Compound  Symmetry  System  Theory  Remark  Result  measured
PdSe2  P21/c  Pd vacancy, in the growth that favours it most  r2SCAN+rVV10 with HSE06 band edges  further charges may be stable  formation energy at the VBM for charge state -2 2.35 eV  -
Cu₂CdSnSe₂S₂  Fmm2, #42  Sb_Sn center  r2SCAN with HSE06 band edges  -  N_unpaired (q = +1) 0.00; N_unpaired (q = 0) 1  -
C₁₀H₈Dy₂N₄O₁₄S  C2/c, #15  F_O center, 8f site at (0.24, 0.4, 0.68), in equilibrium with the host's decomposition products  r2SCAN+rVV10 with HSE06 band edges  further charges may be stable  formation energy at the VBM for charge state +1 -1.25 eV  -
La₄N₂S₃ (1 0 1)  Pnnm, #58  terminated by S (out of LaS) over La (out of LaS) and La, from the bulk band edges  DFT (r2SCAN)  -  valence band maximum below the vacuum level 5.13 eV  -
CuMnCrO₄ (0 1 1)  Imma, #74  terminated by Mn over Cu  DFT (r2SCAN)  -  electron work function 2.67 eV  -
Ca₂CdBr₆  C2/m, #12  -  r2SCAN+rVV10  -  average volume per atom 31.0 Å³ per atom  -
CrMoTe4  P1  -  r2SCAN+rVV10  -  closest Mo–Te contact distance 2.61 angstrom; closest Cr–Te contact distance 2.68 angstrom  -
monoclinic double perovskite Sr₂ScNbO₆ (0 1 0)  -  terminated by 2 O over Sr₂ScNbO₂  DFT (r2SCAN)  -  filled surface-state level above Ev 0.46 eV; isotropic part of the surface stress tensor (positive for tension) 0.9 N/m  -
Cu₂HgSiSe₃S  Cm, #8  F_Se center, 2a site (0.64, 0, 0.21), most favorable growth conditions for the defect  r2SCAN with HSE06 band edges  -  ΔHf (EF = E_VBM + Eg/2) 1.00 eV  -
Sc2Mo3O12  Pbcn  interstitial H  r2SCAN with HSE06 band edges  -  (+/0) charge transition level above the VBM 4.16 eV; donor ionization energy (+/0) 0.99 eV; acceptor ionization energy (0/-) 4.84 eV; (0/-) charge transition level below the CBM 0.30 eV  -
ScTa₄B₆ (0 0 1)  Cmmm, #65  terminated by Ta₂B₄ over ScTa₂B₂ and, on the other side, terminated by ScTa₂B₂ over Ta₂B₄  DFT (r2SCAN)  -  averaged surface energy E_surf 4.24 J m-2; mean direction-averaged surface stress (tensile positive) 2.0 N/m  -
zinc-blende SiGe  F4̄3m, #216  Oᵢ-Oᵢ complex, chemically ordered alloy  hybrid DFT (HSE06)  shallow levels aren't counted  charge state stable across the entire band gap 0 e  -
rutile TiO₂  P4₂/mnm, #136  Cu hopping between interstitial positions, q=+2, unpaired electrons: 1  DFT (r2SCAN)  -  migration barrier along [0 0 1] 0.30 eV; upper bound on the 3D migration barrier 1.34 eV  -
Cu₂InGaSe₄ (1 0 1)  I4̄, #82  terminated by Se over In, Se and Ga, from the bulk band edges  hybrid DFT (HSE06)  -  valence band maximum below the vacuum level 5.64 eV  -
Ba₅Si₂N₆  P2₁2₁2₁, #19  La_Ba center, 4a position with (x, y, z) = (0.09, 0.63, 0.01)  r2SCAN with HSE06 band edges  further charges may be stable  N_unpaired (q = +1) 0.00; N_unpaired (q = 0) 1  -
zinc-blende InP  F4̄3m, #216  Mg_In-Se_P complex  hybrid DFT (HSE06)  shallow levels aren't counted  charge state stable across the entire band gap 0 e  -
RhGa₃ (0 1 0)  Cmcm, #63  terminated by Ga over 2 Ga  DFT (r2SCAN)  -  γ_surf 1.27 J m-2  -
cubic Y2O3  Ia-3  Ca on Y's site next to Ca on Y's site  PBE0  the host may rearrange around Ca_Y–Ca_Y(+1); the host may rearrange around Ca_Y(+1)  association energy (Ca_Y⁰ + Ca_Y⁺ -> (Ca_Y–Ca_Y)⁺, positive = bound) 0.70 eV  -
Y₂Mo₁.₅Mn₀.₅O₇  Fd3̄m, #227  random substitutional alloy  r2SCAN+U  -  mixing energy -6.6 meV atom⁻¹; solid-solution interaction parameter W -0.195 eV per shared site; spin magnetisation per atom 0.41 μB per atom; mass per unit volume 5.70 g/cc; volume in excess of the Vegard's law prediction 1.3 %  -
double perovskite La₂MgGeO₆  -  Ni_Mg center  r2SCAN with HSE06 band edges  further charges may be stable  (2+/0) charge transition level above the VBM 1.53 eV; (2+/0) charge transition level below the CBM 4.46 eV; (0/2-) charge transition level above the VBM 4.93 eV; (0/2-) charge transition level below the CBM 1.07 eV  -
tetragonal perovskite BaTiO₃ (1 0 0)  -  terminated by TiO₂ over BaO, from the bulk band edges  DFT (r2SCAN)  -  EA 4.42 eV  BaTiO3 (P4mm): electron affinity = 3.82 eV
NaS₂  I4̄2d, #122  -  r2SCAN with HSE06 band edges  only lower bounds  Fermi-level limit for hole doping measured upward from the top of the valence band 0.18 eV  -
FeCo₂Ge₂  Pmma, #51  neutral V_Co center, Wyckoff position 2f at (0.25, 0.5, 0.17), in the Co-rich limit  DFT (r2SCAN)  -  E_f 0.49 eV  -
NiₓZn₁₋ₓWO₄ (x = 0.5)  P2/c, #13  random substitutional alloy  r2SCAN+U  -  average volume per atom 10.8 Å³ per atom  -